{"compound": "non-crystalline InGaZnO4 formed by cooling at 3 kelvin per picosecond", "system": "O atom (neighbours Ga at 1.84 Å (which has 5 O), Zn at 2.01 Å (4 O), In at 2.13 Å (6 O), In at 2.30 Å (5 O); 3.32 Å from the defect) at an O vacancy holding one H (charge -1; as H on metal; the missing O was bonded to 2 In and 1 Ga; nearest metals Ga at 1.7 Å, In at 1.8 Å, In at 2.2 Å, Ga at 3.3 Å and Zn at 3.5 Å)", "method": "r²SCAN", "remark": "not checked against measurements; a learned potential made the glass; it may ionize in a larger cell; metals trap two of the electrons, and in HSE06 such forms are almost never as stable as charge +1; without the cell's charged background, about 0.2 eV higher per unit of positive charge; with the core hole its sign may differ", "ΔE_B(O 1s, initial state) with respect to the pristine-film O average [eV]": -0.06, "O 1s BE shift (initial state only, same atom, defective minus pristine) [eV]": -0.42}